{"formula": "ZrO2 (zirconium oxide)", "sg": "I4/mmm, tetragonal", "xc": "PBE", "formation energy [eV per atom]": -2.52, "measured": "ZrO2 (baddeleyite, P21/c): formation enthalpy = -258.2 kcal/mol"}
{"formula": "RbAuF4", "sg": "P42/m", "xc": "PBE0", "formation energy [eV per atom]": -1.81}
{"formula": "Na7Fe2O2F9", "sg": "C2/m, monoclinic", "xc": "r²SCAN+U", "formation energy [eV per atom]": -2.62}
{"formula": "LiMgSb (lithium magnesium antimonide)", "sg": "P6_3mc, hexagonal", "xc": "r²SCANh", "formation energy [eV per atom]": -0.66}
{"formula": "Pb3EuCl8 (lead europium chloride)", "sg": "R-3m, rhombohedral", "xc": "r²SCAN+rVV10", "formation energy [eV per atom]": -1.71}
{"formula": "Sr2SiS4", "sg": "Pnma, orthorhombic", "xc": "r²SCANh", "formation energy [eV per atom]": -1.82}
{"formula": "CoGaAl2O6 (cobalt gallium aluminum oxide)", "sg": "R3, rhombohedral", "xc": "r²SCAN+U", "formation energy [eV per atom]": -2.51}
{"formula": "LiNi4O4F", "sg": "I4/mmm", "xc": "r²SCAN+U", "formation energy [eV per atom]": -1.58}
{"formula": "BaNi2PtO6 (barium nickel platinum oxide)", "sg": "P312, trigonal", "xc": "r2SCAN", "formation energy [eV per atom]": -1.40}
{"formula": "Tl3TaSe4 (thallium tantalum selenide)", "sg": "I-43m, cubic", "xc": "HSEsol", "formation energy [eV per atom]": -0.62}
{"formula": "MnScO(AsO4)", "sg": "C2/c", "xc": "r²SCAN+U", "formation energy [eV per atom]": -2.42}
{"formula": "NaAlPoTe", "sg": "I2_12_12_1, orthorhombic", "xc": "HSEsol", "formation energy [eV per atom]": -0.68}
{"formula": "PbSb2O6-type CaSb2O6", "sg": "P-31m, trigonal", "xc": "r²SCAN+U", "formation energy [eV per atom]": -2.17}
{"formula": "rock-salt CsH", "sg": "Fm-3m, cubic", "xc": "PBE", "formation energy [eV per atom]": -0.16, "measured": "formation enthalpy = -54 kJ/mol (cubic, 298 K)"}
{"formula": "MoN (molybdenum nitride)", "sg": "P-6m2, hexagonal", "xc": "r2SCAN", "formation energy [eV per atom]": -0.46, "measured": "MoN (phase not stated): formation enthalpy = -17 kcal/mol, or -0.369 eV/atom"}
{"formula": "RbFeSBr2", "sg": "Immm, orthorhombic", "xc": "r²SCAN+rVV10", "formation energy [eV per atom]": -1.14}
{"formula": "CaNiSi3 (calcium nickel silicide)", "sg": "I4mm, tetragonal", "xc": "r2SCAN", "formation energy [eV per atom]": -0.49}
{"formula": "Y-Ni-Sn compound Y2Ni2Sn", "sg": "Immm, orthorhombic", "xc": "r2SCAN", "formation energy [eV per atom]": -0.58}
{"formula": "Cs4Ti2Si2S11", "sg": "P1, triclinic", "case": "NM calculation", "xc": "r²SCAN+rVV10", "formation energy [eV per atom]": -1.28}
{"formula": "Mn3RhN antiperovskite", "xc": "r2SCAN", "formation energy [eV per atom]": -0.51}
{"formula": "Cs2Pb2O3 (cesium lead oxide)", "sg": "R-3m, rhombohedral", "xc": "r²SCAN+rVV10", "formation energy [eV per atom]": -1.42}
{"formula": "HP3-SiS2", "xc": "HSE06+D3", "formation energy [eV per atom]": -0.74, "measured": "SiS2 (Ibam): formation enthalpy = -250.6 kJ/mol (298 K)"}
{"formula": "KTi4As5 (potassium titanium arsenide)", "sg": "P-6m2, hexagonal", "xc": "r2SCAN", "formation energy [eV per atom]": -0.91}
{"formula": "CaMnF5 (calcium manganese fluoride)", "sg": "C2/c, monoclinic", "xc": "PBE", "formation energy [eV per atom]": -3.03}
{"formula": "Ca3Zn5Ge (calcium zinc germanide)", "sg": "Imm2, orthorhombic", "xc": "r2SCAN", "formation energy [eV per atom]": -0.39}
{"formula": "K-Mn-Bi compound K2MnBi2", "sg": "Ibam, orthorhombic", "xc": "r2SCAN", "formation energy [eV per atom]": -0.31}
{"formula": "FeOsCl8 (iron osmium chloride)", "sg": "P2/c, monoclinic", "xc": "r²SCAN+U+rVV10", "formation energy [eV per atom]": -0.72}
{"formula": "BaPt3B2 (barium platinum boride)", "sg": "P6/mmm, hexagonal", "xc": "r2SCAN", "formation energy [eV per atom]": -0.43}
{"formula": "BaSe2 (barium selenide)", "sg": "C2/c, monoclinic", "xc": "PBE", "formation energy [eV per atom]": -1.42}
{"formula": "α-GeTe", "xc": "PBEsol", "formation energy [eV per atom]": -0.10, "measured": "formation enthalpy = -33.4 kJ/mol (298 K)"}
{"formula": "CsMnAlF6 (cesium manganese aluminum fluoride)", "sg": "Imma, orthorhombic", "xc": "r²SCAN+U", "formation energy [eV per atom]": -3.46}
{"formula": "CsTaS3 (cesium tantalum sulfide)", "sg": "Cmc2_1, orthorhombic", "xc": "r2SCAN", "formation energy [eV per atom]": -1.37}